Computed values

| formula | symmetry | case | theory | remark | formation energy with the Fermi level at midgap [eV] | ground-state defect charge for E_F − E_V = E_g/2 [e] |
|---|---|---|---|---|---|---|
| zirconia | No. 137 | O-site B (B_O), μ_i = μ_i(pure element) for every species | rev-vdW-DF2 with HSE06 band edges | an unsure finite-size correction; not checked against measurements | 1.02 | 5 |
| MgAl2O4 spinel | Fd-3m | B on Mg's site, with the pure elements as reservoirs | rev-vdW-DF2 with HSE06 band edges | not checked against measurements | 2.47 | 1 |